Computed values

1. clean (10-10) surface of AlN, surface Al atom (bonded to 3 N, and to C of the adsorbate; level with the adsorbate-free surface's top heavy atom; one of 2 alike) beside adsorbed Pt(MeCp)Me3 (with a ligand detached from its metal), adsorbed at an areal density of 1.08/nm²: HSE06 ΔSCF on r2SCAN+rVV10 geometries (remark: its lab check passed, but had no case like this; partly dissociated, with a bond stretched by over 18%) Al 2p3/2 BE shift from the substrate signal 0.03 eV